Calculated properties

With r²SCAN+rVV10, we obtain for trigonal Cs3PbHg2Cl9 in P-3m1 a mean electron effective mass of 0.25 electron masses.
With r²SCAN+rVV10, we obtain for orthorhombic Te2SeO7 in Pmn21 a mean electron effective mass of 1.40 electron masses.
Calculations on triclinic KMn2O4 in P-1 with r²SCAN+U yield a mean electron effective mass of 1.80 electron masses.
Calculations on CsAuTe3 in C2/c with r²SCAN+rVV10 yield a mean electron effective mass of 0.54 electron masses.
With r²SCAN+rVV10, we obtain for rhombohedral KNa2SmI6 in R3 a mean electron effective mass of 8.10 electron masses.
Calculations on monoclinic LiGa(NH2)4 in P21 with r²SCAN+rVV10 yield a mean electron effective mass of 0.46 electron masses.
With DFT-r2SCAN, we obtain for triclinic ordered Ba0.75Sr0.25C2O4 in P1 a mean electron effective mass of 4.50 electron masses.
With DFT-r2SCAN, we obtain for orthorhombic Y3OsO7 in C2221 a mean electron effective mass of 1.80 electron masses.